{"formula": "tetragonal Br4CsGeRb", "sg": "I4mm, tetragonal", "case": "ε_biax = +2% in the (110) plane, all other strains zero", "xc": "r²SCAN", "average distance from each atom to its closest neighbor [Å]": 3.032, "minimum first-shell coordination distance d_min of Br [Å]": 2.717, "distance from bromine to the furthest atom in its first coordination sphere [Å]": 2.982}